DFT results

CoPt4Ni3Si8 in #6 by r2SCAN+rVV10 => density of states within about 0.4 eV of the Fermi level 0.242 states/eV per atom